C8H12Br2O4 (space group P21/c, #14), O-site vacancy (V_O), 4e site (0.12, 0.07, 0.11) by r²SCAN+rVV10 with HSE06 band edges (remark: Its formation energy is below zero at every Fermi level, so either the crystal takes up this defect in bulk, or a competing phase that would limit it isn't listed) -> emission linewidth at 300 K for hole capture by the -1 charge state 0.79 eV
Sc3GaTe6 (space group Cmc21, #36), Te-site vacancy (V_Te), on the 8b lattice site at 0.16, 0.04, 0.3 by r²SCAN+rVV10 with HSE06 band edges (remark: further charges may be stable) -> (+/2+) defect level above the top of the valence band 0.94 eV, (+/2+) defect level below the bottom of the conduction band 0.11 eV, (0/+) defect level above the top of the valence band 1.03 eV, (0/+) defect level below the bottom of the conduction band 0.03 eV
Cu2HgSiSe3S (space group Cm), S vacancy, in the growth that favours it most by r²SCAN with HSE06 band edges -> defect formation energy at mid-gap 1.20 eV
Ba2ErCl7 (space group P21/c, #14), (102) face, terminated by 2 Cl, with Cl beneath, from the bulk band edges by r²SCAN+rVV10 (remark: 4f levels left out) -> electron affinity χ 2.26 eV
alpha-anhydrous magnesium sulfate, Li dopant on a Mg site (Li_Mg) by r²SCAN with HSE06 band edges (remark: further charges may be stable) -> zero-phonon energy for electron capture at a centre of charge 0 5.90 eV, reorganisation energy λ for electron capture by a centre of charge 0 1.61 eV, ⟨ħω⟩ (e⁻ capture, initial q = 0) 103 meV, HR factor S, lower limit (e⁻ capture, charge state 0) 15.7, classical barrier height Eb for radiationless electron capture at defect charge 0 2.85 eV, vertical emission energy for radiative electron capture by the 0 state 4.29 eV
hexagonal beta-cuprous thiocyanate, H in an interstitial position (H_i) by DD-RSH-CAM -> (0/+) defect level above the top of the valence band 1.08 eV, (0/+) defect level below the bottom of the conduction band 3.42 eV, (-/0) defect level above the top of the valence band 2.08 eV, (-/0) defect level below the bottom of the conduction band 2.42 eV
SbPS4 (space group P-1), S vacancy, site 2i at 0.2 0.87 0.75 by DD-RSH-CAM (remark: further charges may be stable) -> (0/2+) defect level above the top of the valence band 0.81 eV, (0/2+) defect level below the bottom of the conduction band 2.40 eV, (-/0) defect level above the top of the valence band 2.62 eV, (-/0) defect level below the bottom of the conduction band 0.59 eV, (2-/-) defect level above the top of the valence band 2.85 eV, (2-/-) defect level below the bottom of the conduction band 0.36 eV
ZnInGaO4 (space group Cmcm), neutral Ga vacancy, Ga-rich by DFT (r2SCAN) -> E_form 8.37 eV
SnGe2Si (space group I-42d, #122), (101) face, terminated by half a layer of Ge, with Sn beneath by DFT (r2SCAN) -> outward relaxation of surface Ge atoms relative to the slab center -0.15 Å
beta-antimony dioxide, (111) face, O-terminated, with O, O and SbO beneath by DFT (r2SCAN) -> outward relaxation of surface O atoms relative to the slab center 0.05 Å
CrRhSnO6 (space group P42nm), (001) surface, ending in half a plane of SnO2 over RhO2 and, on the other side, ending in half a plane of SnO2 over CrO2 by DFT (r2SCAN) -> average surface energy 2.07 J/m^2, mean surface stress (fxx + fyy)/2 (tension positive) 1.3 N/m
La3AgO6 (space group P2/m), La vacancy, site 2n at 0.39 0.5 0.23 by r²SCAN with HSE06 band edges (remark: further charges may be stable) -> zero-phonon energy for electron capture at a centre of charge +1 1.36 eV, reorganisation energy λ for electron capture by a centre of charge +1 0.77 eV, ⟨ħω⟩ (e⁻ capture, initial q = +1) 65 meV, HR factor S, lower limit (e⁻ capture, charge state +1) 11.8, classical barrier height Eb for radiationless electron capture at defect charge +1 0.12 eV, vertical emission energy for radiative electron capture by the +1 state 0.60 eV
Ba2CaWO6 (space group I4/m), N on O's site, site 4e at 0 0 0.27 by hybrid DFT (HSE06) -> (2+/3+) defect level above the top of the valence band 0.84 eV, (2+/3+) defect level below the bottom of the conduction band 3.48 eV, (+/2+) defect level above the top of the valence band 1.68 eV, (+/2+) defect level below the bottom of the conduction band 2.65 eV, (-/+) defect level above the top of the valence band 1.95 eV, (-/+) defect level below the bottom of the conduction band 2.38 eV
antiperovskite Ca3PbO, (111) face, terminated by half a layer of O, with Ca3Pb beneath by DFT (r2SCAN) -> directionally averaged tensile surface stress -0.5 N/m
cuprite (red copper oxide), Na–N complex (Na_Cu–N_O) by DFT (r2SCAN) -> (-/0) defect level above the top of the valence band 0.58 eV
K2SrNb6Cl18 (space group R-3), (01-12) surface, ending in Cl over K, 2 Cl and Nb, from the bulk band edges by hybrid DFT (HSE06) -> electron affinity χ 3.58 eV
monoclinic ZrO2 (space group P21/c), La on Zr's site next to Si on Zr's site by PBE0 -> (-/0) defect level above the top of the valence band 1.53 eV
K2NaGaP2 (space group Ibam, #72), (011) face, P-terminated, with K beneath, from the bulk band edges by hybrid DFT (HSE06) -> electron affinity χ 1.93 eV
Hg-1201 (space group P4/mmm, #123), O_i diffusion, ion charge: -2, path: the easiest by r²SCAN on a learned potential's paths -> diffusion energy barrier 0.96 eV
La2OSeF2 (space group R-3m), neutral O vacancy, O-rich by DFT (r2SCAN) -> formation energy without structural relaxation 6.88 eV, change in total magnetization 0.0 μ_B
triclinic bismuth orthotantalate, (01-1) face, O-terminated, with O and TaO beneath by DFT (r2SCAN) -> surface formation energy 1.12 J/m^2
hexagonal gallium mononitride, Li dopant on a Ga site (Li_Ga), under the most favorable growth conditions for the defect by r²SCAN with HSE06 band edges (remark: further charges may be stable) -> formation energy E_f of the defect with charge -1 for a Fermi level at the top of the valence band 5.03 eV, formation energy E_f of the defect with charge -2 for a Fermi level at the top of the valence band 6.35 eV
Na2Ga2GeO6 (space group C2/m), interstitial H, in the growth that favours it most by r²SCAN with HSE06 band edges (remark: further charges may be stable) -> defect formation energy at mid-gap 0.50 eV
Sr3Ag2 (space group R-3, #148), (01-12) face, terminated by half a layer of Sr, with Sr and Ag beneath by DFT (r2SCAN) -> workfunction 2.59 eV